At the CCSD(T) with measured sublimation enthalpies level, the reaction Ru(C2H5)Cp(CO)2(g) + 2 CH3OH(g) → Ru(s) + 7/2 C2H4(g) + 2 HCHO(g) + 2 CO(g) shows a Δ_rH(298 K) of 3.76 eV.

At the ωB97M(2) with measured sublimation enthalpies level, the reaction Ir(acac)(CO)2(g) + 3 NH3(g) → Ir(s) + 3 HCN(g) + 4 CO(g) + 13/2 H2(g) (acac: acetylacetonate) (remark: the same calculation in ωB97M-V missed its lab check) shows a Δ_rH(298 K) of 8.66 eV.

According to ωB97M-V with measured sublimation enthalpies, the reaction Rh(C2H4)2(acac)(g) + 9/2 CH3OH(g) → Rh(s) + Hacac(g) + 9/2 HCHO(g) + 4 CH4(g) (Hacac: acetylacetone (enol), acac: acetylacetonate) (remark: this method missed its lab check) has a Δ_rH(298 K) of -0.48 eV.

According to ωB97M-V with measured sublimation enthalpies and rev-vdW-DF2's formation energy of the solid, the reaction NbI5(g) + 2 SiCl4(g) + 13/2 H2(g) → NbSi2(s) + 8 HCl(g) + 5 HI(g) (remark: this method missed its lab check) has a Δ_rH(298 K) of 6.04 eV.

According to ωB97M-V with measured sublimation enthalpies and rev-vdW-DF2's formation energy of the solid, the reaction NiCp2(g) + 2 SiH4(g) → NiSi2(s) + 1/2 CpH(g) + 15/4 C2H4(g) (remark: this method missed its lab check) has a Δ_rH(298 K) of -2.22 eV.

At the CCSD(T) with measured sublimation enthalpies level, the reaction MoH2(EtCp)2(g) + 9 CH3OH(g) → Mo(s) + 9 CO(g) + 14 CH4(g) shows a Δ_rH(298 K) of -4.12 eV.

According to CCSD(T) with measured sublimation enthalpies and rev-vdW-DF2's formation energy of the solid, the reaction MoH2Cp2(g) + 5 SiH2Cl2(g) → MoSi2(s) + 3 SiCl2(g) + 5 C2H2(g) + 4 H2(g) + 4 HCl(g) has a Δ_rH(298 K) of 14.86 eV.

At the ωB97M-V with measured sublimation enthalpies and rev-vdW-DF2's formation energy of the solid level, the reaction Ti(CH3)2Cp2(g) + 2 SiH3N(CH3)2(g) → TiSi2(s) + 2 CH3NCH2(g) + 6 C2H4(g) (remark: this method missed its lab check) shows a Δ_rH(298 K) of 3.04 eV.

According to ωB97M-V with measured sublimation enthalpies and rev-vdW-DF2's formation energy of the solid, the reaction 2 TaCl5(g) + 11 Al(CH3)3(g) → Ta2Al(s) + 10 Al(CH3)2Cl(g) + 13 CH3(g) (remark: this method missed its lab check) has a Δ_rH(298 K) of 16.31 eV.

At the ωB97M(2) with measured sublimation enthalpies and rev-vdW-DF2's formation energy of the solid level, the reaction TaCp(CO)4(g) + 5/3 [AlH(CH3)2]3(g) → Al3Ta(s) + 2 Al(CH3)3(g) + CpH(g) + 4 CO(g) + 4 CH4(g) (remark: the same calculation in ωB97M-V missed its lab check) shows a Δ_rH(298 K) of 1.50 eV.

According to ωB97M(2) with measured sublimation enthalpies and rev-vdW-DF2's formation energy of the solid, the reaction Ni(tmeda)Cl2(g) + 2/3 Si3H8(g) → NiSi(s) + tmeda(g) + SiCl2(g) + 8/3 H2(g) (tmeda: tetramethylethylenediamine) (remark: the same calculation in ωB97M-V missed its lab check) has a Δ_rH(298 K) of -0.01 eV.

At the ωB97M(2) with measured sublimation enthalpies and rev-vdW-DF2's formation energy of the solid level, the reaction 13/4 [AlCl3]2(g) + TiI4(g) + 13/2 H2(g) → Al3Ti(s) + 13/4 AlCl2I(g) + 1/4 AlI3(g) + 13 HCl(g) (remark: the same calculation in ωB97M-V missed its lab check) shows a Δ_rH(298 K) of 16.52 eV.

At the ωB97M-V with measured sublimation enthalpies and rev-vdW-DF2's formation energy of the solid level, the reaction Ta(CH3O)5(g) + 2 SiH3CH3(g) → TaSi2(s) + 5 CO(g) + 19/2 H2(g) + 2 CH4(g) (remark: this method missed its lab check) shows a Δ_rH(298 K) of 6.68 eV.

At the CCSD(T) with measured sublimation enthalpies and rev-vdW-DF2's formation energy of the solid level, the reaction PtCl2(CO)2(g) + 2 SiH3CH3(g) → PtSi(s) + SiCl2(g) + 2 CO(g) + 3 H2(g) + 2 CH3(g) shows a Δ_rH(298 K) of 2.75 eV.

At the CCSD(T) with measured sublimation enthalpies and rev-vdW-DF2's formation energy of the solid level, the reaction 2 Ru(chd)(CO)3(g) + 3 SiH3N(CH3)2(g) → Ru2Si3(s) + 2 C6H6(g) + 3 CH3NCH2(g) + 6 CO(g) + 8 H2(g) (chd: 1,3-cyclohexadiene) shows a Δ_rH(298 K) of 3.39 eV.

According to CCSD(T) with measured sublimation enthalpies and rev-vdW-DF2's formation energy of the solid, the reaction Ru(acac)2(CO)2(g) + SiH3N(CH3)2(g) → RuSi(s) + 4/5 CH2CCCCH2(g) + CH3NCH2(g) + 2 CH3CHO(g) + 4 CO(g) + 17/5 H2(g) (acac: acetylacetonate) has a Δ_rH(298 K) of 6.82 eV.

According to ωB97M-V with measured sublimation enthalpies and rev-vdW-DF2's formation energy of the solid, the reaction Ti(N(CH3)2)4(g) + Al(CH3)3(g) → TiAl(s) + 4 HCN(g) + 1/2 H2(g) + 7 CH4(g) (remark: this method missed its lab check) has a Δ_rH(298 K) of 2.24 eV.

According to CCSD(T) with measured sublimation enthalpies and rev-vdW-DF2's formation energy of the solid, the reaction IrH(PF3)4(g) + 5/2 [AlCl3]2(g) + 13 H2(g) → IrAl(s) + 4 AlF3(g) + 15 HCl(g) + 4 PH3(g) has a Δ_rH(298 K) of 9.27 eV.

According to CCSD(T) with measured sublimation enthalpies, the reaction Pt(acac)2(g) + H2(g) → Pt(s) + 2 CH3C(O)CHCCH2(g) + 2 H2O(g) (acac: acetylacetonate) has a Δ_rH(298 K) of 1.67 eV.